First-principles data

W₂S₃Se, 2D slab, uniaxial ΔL/L0 = -0.5% along the in-plane direction orthogonal to a shortest lattice vector
functional: GFN1-xTB (tight binding)
E_strain: 0.264 meV atom⁻¹
uniaxial stress as force per unit width (positive for tension): -0.567 N/m

HfO₂ (space group Pca2₁), (001) in-plane biaxial strain of +1.5%, no out-of-plane cell relaxation
functional: PET-OMAD-S (machine-learned potential)
E_strain: 7.896 meV atom⁻¹
half-trace of the in-plane stress tensor (compression negative): 7.371 GPa

B₄N₃P (space group R-3m), +1.5% shear, axes [1-100] and [11-20]
functional: PBE+D3(BJ)
E_strain: 1.485 meV atom⁻¹
stress in shear: 2.770 GPa

VTiO₄ (space group P-42₁m), (100) in-plane biaxial strain of +3%, no out-of-plane cell relaxation
functional: GGA-PBEsol
remark: doubtful
E_strain: 26.42 meV atom⁻¹

Fe2S3 (space group R-3c), +1.6% biaxial strain in the (0001) plane
functional: CHGNet 0.3.0 (machine-learned potential)
E_strain: 2.390 meV atom⁻¹
half-trace of the in-plane stress tensor (compression negative): 1.760 GPa

MgSnO₂, 2D slab, biaxial in-plane strain ε = -1%
functional: GGA-PBE
E_strain: 1.126 meV atom⁻¹
average in-plane stress (tensile positive): -1.009 N/m

LiNaS₂ (space group P3m1), (0001) in-plane biaxial strain of +1.5%, no out-of-plane cell relaxation
functional: PBEsol+D3
E_strain: 2.278 meV atom⁻¹
half-trace of the in-plane stress tensor (compression negative): 1.259 GPa

V3Co4NiSi4 (space group Pm), -2.4% biaxial strain in the (001) plane, other dimensions held
functional: PET-OMat-S (machine-learned potential)
E_strain: 19.47 meV atom⁻¹
half-trace of the in-plane stress tensor (compression negative): -11.59 GPa